Formula & Space group & System & Method & Remark & Result \\
\hline
tetragonal Cs$_{2}$NiH$_{4}$ & I4/mmm & - & PBEsol+DMFT & - & largest local d moment surviving at long times in the paramagnet 0.000 μB; highest instantaneous on-site magnetic moment of the d electrons 0.795 μB \\
BeZnSeTe & Ima2 & - & HSE06 & - & density ρ 5.135 g cm⁻³; avg. NN distance r$_{NN}$ 2.373 Å; lattice constant a 7.968 Å; b-axis length 7.965 Å; lattice parameter c 11.45 Å \\
orthorhombic AgHgSI & Pmma & +2.4% biaxial strain in the (001) plane & HSE06 & doubtful & m$_{h}$* (harmonic average over directions) 1.356 m_e \\
tetragonal Li$_{8}$Si & I4/mmm & - & PBEsol & - & DOS within ~0.2 eV of E$_{F}$ 0.319 states/eV per atom \\
rhombohedral SrMg$_{2}$Au$_{2}$Si$_{2}$ & R$\bar{3}$m & - & PET-MAD-S 1.6 (machine-learned potential) & - & atomic volume 20.8 A^3/atom \\
monoclinic C$_{3}$HClTe$_{3}$ & P2$_{1}$/c & at 4 GPa & mBEEF & - & calculated lowest direct bandgap 1.016 eV \\
monoclinic Ti$_{8}$Co$_{4}$SnSb$_{3}$ & Cm & - & PBEsol & - & heat of formation -0.41 eV atom⁻¹ \\
Pt7Pb & Fm-3m & - & PBEsol & doubtful: the average over energy may be far from the value at the Fermi level itself, and can even change the other way & DOS within ~0.2 eV of E$_{F}$ 1.143 states/eV per atom \\
tetragonal Tl$_{2}$MgH$_{4}$ & I4/mmm & - & r2SCAN & - & atomic volume 15.4 A^3/atom \\
tetragonal LaBiTe & P4/nmm & - & PBEsol & - & heat of formation -1.24 eV atom⁻¹ \\
r-BN & - & at 1.5 GPa & rVV10 & - & conduction-band effective mass 0.50 m_e \\
double perovskite Sr2AlTaO6 & Fm-3m & +2% uniaxial strain along [110] & HSE06 & - & calculated lowest direct bandgap 4.698 eV; median optical excitation energy 10.54 eV \\
monoclinic FePTe$_{4}$ & C2/m & - & r2SCAN+rVV10 & - & average distance from the Te site to its 3 nearest neighbors 2.621 Å \\
InGa4Al2Sb7 & R3m & -4.5% biaxial strain in the (0001) plane, other dimensions held & HSE06 & - & calculated band gap 0.83 eV \\
monoclinic TiS$_{2}$ & C2/m & - & rev-vdW-DF2 & - & DOS within ~0.4 eV of E$_{F}$ 0.242 states/eV per atom \\
tetragonal RbMgP & P4/nmm & - & PBEsol & - & static dielectric constant ε$_{0}$ 11.2 \\